SevenNet-0 (machine-learned potential) run on monoclinic PtPdMn2 (C2/m, monoclinic) (remark: not the ground state) finished: wavenumber of the lowest-lying optical phonon at the Brillouin zone centre (negative if imaginary) = 84.24 cm⁻¹
r2SCAN+D3(BJ)-ATM run on orthorhombic ordered Hf0.5Ti0.5O2 (Pmc21, orthorhombic), +1.5% equibiaxial strain in (100) finished: orientationally averaged effective hole mass (harmonic average) = 3.411 m_e
PET-OMat-S (machine-learned potential) run on orthorhombic ditantalum pentoxide (Pbam, orthorhombic), +3.6% [100]/[010] shear strain finished: strain energy per atom = 1.357 meV/atom, τ_shear = 0.294 GPa
r2SCAN+D3(BJ) run on Janus SnSSe (P3m1, trigonal) finished: calculated E_g^dir = 1.632 eV
DFT (PBEsol) run on orthorhombic ZrTaGe2 (Pmmm, orthorhombic) finished: average volume per atom = 17.5 A^3/atom
rigid-ion Morse (force field) run on antiferrodistortive strontium titanium trioxide (remark: doubtful: this method may have relaxed the cell to another structure than the given one) finished: wavenumber of the lowest-lying optical phonon at the Brillouin zone centre (negative if imaginary) = 169.3 cm⁻¹
PBE+D3(BJ) run on rhombohedral ScSb3Se4Te2 (R3m, rhombohedral), -1% equibiaxial strain in (0001) finished: cell length a = 4.006 Å, c-axis lattice parameter = 58.13 Å, density ρ = 6.051 g/cm^3, average distance from each atom to its closest neighbor = 2.844 Å, shortest center-to-vertex distance in the Sb coordination polyhedron = 2.778 Å, longest Sb–X distance (X = first-shell neighbor) = 3.036 Å
DFT (PBE) run on Ge7Sn (P3m1) finished: density ρ = 5.124 g/cm^3, average distance from each atom to its closest neighbor = 2.516 Å, cell length a = 4.149 Å, c-axis lattice parameter = 13.63 Å, average distance from the Sn site to its 4 nearest neighbors = 2.625 Å